PBEsol gives Mn on the Al site (next to 6 Al and 8 Ru) in Ru2Al3 (space group I4/mmm) (substituted fraction x = 1/15) a substitution energy of 1.27 eV. LDA gives the (100) surface plane of BaPd2InGe (space group P4/nmm) (6.7 Å thick) an electronic DOS in a window of about ±0.2 eV centered on the Fermi energy of 0.560 states/eV per atom.